{"formula": "orthorhombic Y3Ta3OsIr4PtSb6", "sg": "#25", "case": "(101)-oriented surface", "xc": "DFT-r2SCAN", "remark": "may be polar", "E_surf [J/m2]": 1.64}
{"formula": "rhombohedral Ba4O3", "sg": "#166", "xc": "rev-vdW-DF2", "density ρ [g/cm^3]": 5.51, "ΔE vs. competing phases [meV/atom]": 46, "total DOS at the Fermi energy [per eV per atom]": 0.43}
{"formula": "rhombohedral Ti2NbCN2", "sg": "#166", "xc": "DFT-r2SCAN", "magnetic moment [μ_B/atom]": 0.00}
{"formula": "orthorhombic KH", "sg": "#63", "xc": "DFT-HSE06", "remark": "with a line 96% as strong at 451 cm⁻¹", "position of the strongest IR peak (HSE06) [cm^-1]": 274}
{"formula": "orthorhombic Gd2WO6", "sg": "#19", "xc": "HSE06, on the structure from r2SCAN", "high-frequency dielectric constant": 4.17}
{"formula": "cubic Zr3TaC4", "sg": "#221", "xc": "DFT-r2SCAN", "spin polarization P of the electric current (P < 0 for minority spin) [%]": 0.00, "min. plasma freq. over all directions [eV]": 5.03, "largest principal value of the plasma frequency tensor [eV]": 5.03, "bulk resistivity times mean free path, ρ_0λ [10⁻¹⁶ Ω m²]": 15.4, "best-axis ρλ product [10⁻¹⁶ Ω m²]": 15.4, "(ρλ)_max (worst axis) [10⁻¹⁶ Ω m²]": 15.4}
{"formula": "Cd4ZnSe5", "sg": "R3m", "xc": "r2SCAN with independent particles and HSE06's gap", "difference in optical absorption threshold between polarizations [eV]": 0.10, "ion-clamped dielectric constant within the independent-particle approximation (IPA)": 6.17, "theoretical maximum solar cell efficiency for a film 30 nm thick [%]": 7.6, "linear absorption coefficient at a wavelength of 589 nm [per μm]": 4.91}
{"formula": "tetragonal Ba4BiNSe", "sg": "#107", "case": "temperature: 600, bands: hse06, carriers: holes, doping: 19", "xc": "AMSET without the carriers' screening of phonons (r2SCAN's bands fitted to HSE06's, with spin-orbit coupling)", "p-type carrier mobility at 600 K computed with AMSET [cm²/Vs]": 11, "hole drift mobility along the second-best axis at T = 600 K from AMSET [cm²/Vs]": 16, "polar optical phonon (POP) fraction of intrinsic hole scattering at 600 K [%]": 97, "inverse hole lifetime due to polar phonons in the impurity-free crystal at 600 K [per ps]": 314.3, "AMSET carrier mobility at a p-type doping level of 10¹⁹ cm⁻³ and T = 600 K [cm²/Vs]": 11, "hole conductivity σ_p from AMSET (10¹⁹ holes/cm³, 600 K) [S/cm]": 17}